DFT results

Q: What does PBEsol give for TiMnAlGa in I4/mmm, #139?
A: The E_f is -0.32 eV/atom.

Q: What does MS1 give for Cs3Au2I in Immm?
A: The calculated VBM–CBM gap is 3.15 eV.